Computed values

Na2HCl (space group P4/mmm, No. 123) / LDA / elastic constant C13 10.76 GPa / elastic constant C33 63.29 GPa / elastic constant C44 13.75 GPa / Poisson's ratio (Hill average) 0.237 / longitudinal speed of sound in a polycrystal 5.315 km/s / transverse speed of sound in a polycrystal 3.120 km/s